{"compound": "pristine cobalt (0001) substrate", "system": "Si atom (in C2H6Si; bonded to 2 C, and to 2 Co of the surface) of the adsorbed product of the step SiMe3* → SiMe2* + Me* (earlier: SiMe3(NMe2) dissociates at its bond to NMe2), adsorption density 1.19 nm⁻²", "method": "r2SCAN ΔSCF on r2SCAN+rVV10 geometries", "remark": "not checked against measurements; the product may have lower forms", "core-level Si 2p3/2 binding-energy shift (relative to Si bonded to N and 3 C in gaseous SiMe3(NMe2), after adding the adsorbate-free surface's work function) [eV]": -1.77, "initial-state part of the Si 2p3/2 shift (relative to Si bonded to N and 3 C in gaseous SiMe3(NMe2), after adding the adsorbate-free surface's work function) [eV]": 1.64, "final-state (screening) part of the Si 2p3/2 shift (relative to Si bonded to N and 3 C in gaseous SiMe3(NMe2), after adding the adsorbate-free surface's work function) [eV]": -3.41}